Simulation summary

We ran DFT (r2SCAN) on SrAg5Bi3 in Cmcm and found that its cell volume per atom is 25.6 Å^3/atom.

When LiMgSc5V2N8 in No. 156 is calculated with DFT (r2SCAN), the cell volume per atom is 10.5 Å^3/atom.